DFT results

When BaGa in I4/mmm, #139 is calculated with HSE06 (remark: doubtful: it includes the strain energy of another functional's geometry), the formation energy is -0.39 eV/atom.